Simulation summary

Formula, Space group, Theory, Remark, Result
LaYRh2, Amm2, r2SCAN meta-GGA, -, C44 23.8 GPa; C55 44.2 GPa; C66 26.9 GPa
Ba2YScS5, Cmc21, r2SCAN+rVV10, -, C11 93.6 GPa; C12 36.5 GPa; C13 38.3 GPa; C22 122 GPa; C23 34.7 GPa; C33 63.2 GPa
Sr2BiAuO6, C2/m, r2SCAN meta-GGA, -, C44 66.7 GPa; C55 17.5 GPa; C66 18.7 GPa; C15 -1.1 GPa; C25 6.1 GPa; C35 28.7 GPa
Nb3As, P42/n, r2SCAN meta-GGA, -, C16 -3.2 GPa
Sc2AlN, P63/mmc, r2SCAN meta-GGA, -, C11 223 GPa; C12 60.8 GPa; C13 53.1 GPa; C33 240 GPa; C44 81.3 GPa
Ti3TaNb4, Immm, r2SCAN meta-GGA, -, C44 11.1 GPa; C55 33.9 GPa; C66 36.5 GPa
FeInCr2O8, C2/m, r2SCAN+U, -, C46 0.0 GPa
K2PtBr4, P4/mmm, r2SCAN+rVV10, -, C11 34.5 GPa; C12 6.2 GPa; C13 8.1 GPa; C33 24.4 GPa; C44 8.0 GPa; C66 6.0 GPa
La3Pd4Ge2, C2/m, r2SCAN meta-GGA, -, C44 17.3 GPa; C55 30.5 GPa; C66 11.3 GPa; C15 -12.3 GPa; C25 -22.9 GPa; C35 -9.1 GPa
Hf2IrGe, P21/m, r2SCAN meta-GGA, -, C44 95.4 GPa; C55 62.0 GPa; C66 97.9 GPa; C15 -29.5 GPa; C25 -5.4 GPa; C35 -20.1 GPa
BaSrNiRh, R3m, r2SCAN+rVV10, -, C11 78.9 GPa; C12 34.3 GPa; C13 4.1 GPa; C33 25.9 GPa; C44 1.4 GPa; C14 0.8 GPa
C10H5F5Fe, P21/m, r2SCAN+rVV10, elastically unstable, C46 0.7 GPa
CaCoO3, P-1, r2SCAN+U, -, C11 326 GPa; C12 49.7 GPa; C13 60.9 GPa; C22 151 GPa; C23 41.1 GPa; C33 117 GPa
C18H32CdN6O8, C2, r2SCAN+rVV10, -, C11 19.1 GPa; C12 7.9 GPa; C13 10.5 GPa; C22 24.5 GPa; C23 11.0 GPa; C33 25.9 GPa
Ca2YZn4Si4, Immm, r2SCAN meta-GGA, -, C11 129 GPa; C12 30.6 GPa; C13 37.0 GPa; C22 173 GPa; C23 47.7 GPa; C33 177 GPa
orthorhombic perovskite MgTiO3, -, r2SCAN meta-GGA, -, C44 107 GPa; C55 118 GPa; C66 108 GPa
Ca3Mg2Zn2, C2/m, r2SCAN meta-GGA, -, C46 -1.9 GPa
Sc2VAl3, R-3m, r2SCAN meta-GGA, -, C11 188 GPa; C12 52.6 GPa; C13 40.4 GPa; C33 211 GPa; C44 73.7 GPa; C14 9.9 GPa
Ba2Bi2O2Se3, C2/m, r2SCAN+rVV10, -, C11 65.5 GPa; C12 36.9 GPa; C13 26.2 GPa; C22 94.0 GPa; C23 20.1 GPa; C33 79.7 GPa
Ca8AgSn2, C2/m, r2SCAN meta-GGA, -, C11 41.5 GPa; C12 22.1 GPa; C13 14.2 GPa; C22 57.6 GPa; C23 22.1 GPa; C33 42.3 GPa
Sr2CuGeSi2, Fmmm, r2SCAN meta-GGA, -, C44 39.3 GPa; C55 64.9 GPa; C66 39.0 GPa
LaIrZn2Al, Imm2, r2SCAN meta-GGA, -, C44 38.5 GPa; C55 41.5 GPa; C66 11.2 GPa
Sc4GeSbTe2, P2/m, r2SCAN meta-GGA, -, C11 126 GPa; C12 38.2 GPa; C13 46.0 GPa; C22 128 GPa; C23 46.1 GPa; C33 114 GPa
Mn2CoGe, Imm2, r2SCAN meta-GGA, -, C44 51.7 GPa; C55 76.6 GPa; C66 106 GPa